Simulation summary

1. O vacancy at the 180° domain wall on (100) in tetragonal PbTiO3, with a and b clamped to SrTiO3, charge +2, defect at (0.5, 0.5, 0) of the non-polar parent's cell, one defect per 145 Å² of wall, wall moving held flat: r2SCAN on r2SCAN+rVV10 geometries (remark: not checked against measurements; uncorrected for its images' field, which can attract the wall) barrier to the wall stepping through the defect in the more favorable direction 0.498 eV, barrier to the wall stepping through the defect in the less favourable direction 0.499 eV, largest overall uphill energy for the domain wall to get past the defect, easier of the two directions 1.116 eV, overall activation energy for the domain wall to cross the defect, harder direction 1.117 eV
2. Sc replacing Ga at the 180° (10-10) DW in wurtzite-phase GaN, the zigzag inversion boundary IDB*, charge 0, one defect per 99 Å² of wall, wall moving held flat: LDA on r2SCAN+rVV10 geometries (remark: not checked against measurements) barrier to the wall stepping through the defect in the more favorable direction 3.233 eV, barrier to the wall stepping through the defect in the less favourable direction 3.380 eV, largest overall uphill energy for the domain wall to get past the defect, easier of the two directions 3.597 eV, overall activation energy for the domain wall to cross the defect, harder direction 3.609 eV, pristine-wall migration barrier for the same area of wall 3.459 eV
3. La_Hf–V_O pair at the 180° domain wall lying in the (010) plane of the polar o-phase (Pca2₁) of HfO2, with the tetragonal pattern reversed and the polar layers in register, which is locally Pbca, charge +1, defect at (0, 0, 0) and (0.25, -0.25, 0.25) of the non-polar parent's cell, 3-fold O site, one defect per 53 Å² of wall, wall moving with oxygen crossing the cation plane: LDA on r2SCAN+rVV10 geometries (remark: not checked against measurements; the defect's form is only metastable; uncorrected for its images' field, which can attract the wall) barrier to the wall stepping through the defect in the more favorable direction 0.808 eV, barrier to the wall stepping through the defect in the less favourable direction 0.990 eV, largest overall uphill energy for the domain wall to get past the defect, easier of the two directions 1.006 eV, overall activation energy for the domain wall to cross the defect, harder direction 1.071 eV
4. Er in place of Hf at the 180° domain wall on (010) in polar orthorhombic (Pca21) Hf0.5Zr0.5O2, with the tetragonal pattern reversed and the polar layers in register, which is locally Pbca, cations ordered in planes that alternate along c, charge -1, defect at (0, 0, 0) of the non-polar parent's cell, one defect per 53 Å² of wall, wall moving with oxygen crossing the cation plane: HSE06 on r2SCAN+rVV10 geometries (remark: not checked against measurements; uncorrected for its images' field, which can attract the wall) barrier to the wall stepping through the defect in the more favorable direction 0.962 eV, barrier to the wall stepping through the defect in the less favourable direction 0.988 eV, largest overall uphill energy for the domain wall to get past the defect, easier of the two directions 0.962 eV, overall activation energy for the domain wall to cross the defect, harder direction 0.988 eV
5. V_O point defect at the 180° DW on (010) in o-HfO2 (Pca2_1), with the tetragonal pattern reversed and the polar layers in register, which is locally Pbca, charge +2, defect at (0.25, 0.75, 0.25) of the non-polar parent's cell, 3-fold O site, one defect per 106 Å² of wall, wall moving with oxygen crossing the cation plane: HSE06 on r2SCAN+rVV10 geometries (remark: not checked against measurements; uncorrected for its images' field, which can attract the wall) barrier to the wall stepping through the defect in the more favorable direction 1.600 eV, barrier to the wall stepping through the defect in the less favourable direction 1.678 eV, largest overall uphill energy for the domain wall to get past the defect, easier of the two directions 2.062 eV, overall activation energy for the domain wall to cross the defect, harder direction 2.064 eV
6. Zr dopant on the Ti sublattice at the (110)-plane 180° domain wall in tetragonal PbTiO3, with a and b clamped to SrTiO3, charge 0, defect at (0.5, 0.5, 0.5) of the non-polar parent's cell, one defect per 91 Å² of wall: LDA on r2SCAN+rVV10 geometries (remark: not checked against measurements; may not be converged with the cell's length) barrier to the wall stepping through the defect in the more favorable direction 0.150 eV, barrier to the wall stepping through the defect in the less favourable direction 0.151 eV, largest overall uphill energy for the domain wall to get past the defect, easier of the two directions 0.470 eV, overall activation energy for the domain wall to cross the defect, harder direction 0.471 eV, pristine-wall migration barrier for the same area of wall 0.373 eV
7. Co replacing Zn at the 180° (21-30) DW in wurtzite-phase ZnO, an IDB* with a kink every 2½ cells, whose step moves those kinks, charge 0, one defect per 89 Å² of wall: HSE06 on r2SCAN+rVV10 geometries (remark: not checked against measurements) barrier to the wall stepping through the defect in the more favorable direction 0.577 eV, barrier to the wall stepping through the defect in the less favourable direction 0.578 eV, largest overall uphill energy for the domain wall to get past the defect, easier of the two directions 0.581 eV, overall activation energy for the domain wall to cross the defect, harder direction 0.581 eV, pristine-wall migration barrier for the same area of wall 0.486 eV
8. Lu replacing Al at the 180° (11-20) DW in wurtzite-phase AlN, the armchair inversion boundary, charge 0, one defect per 107 Å² of wall, wall moving held flat: r2SCAN on r2SCAN+rVV10 geometries (remark: not checked against measurements) barrier to the wall stepping through the defect in the more favorable direction 1.876 eV, barrier to the wall stepping through the defect in the less favourable direction 1.876 eV, largest overall uphill energy for the domain wall to get past the defect, easier of the two directions 2.149 eV, overall activation energy for the domain wall to cross the defect, harder direction 2.149 eV, pristine-wall migration barrier for the same area of wall 2.048 eV